DFT results

| Compound | Space group | Functional | Electron effective mass along an axis tilted 5 degrees from [011] [m_0] | Electron effective mass along an axis tilted 6 degrees from [110] [m_0] | Electron effective mass along an axis tilted 7 degrees from [101] [m_0] |
|---|---|---|---|---|---|
| triclinic BaAu2SnSeS3 | P1 | r²SCAN+rVV10 | 0.31 | 0.45 | 0.49 |